- AgIn4AlSe8 (space group P-42m): PBEsol+D3(BJ) hole effective mass (harmonic mean over directions) 0.990 m₀
- GeLiNbRu (space group F4̄3m): GAM hole effective mass (harmonic mean over directions) 0.628 m₀, G_Hill 89.75 GPa, E_VRH 227.5 GPa, C11 236.5 GPa, C12 126.1 GPa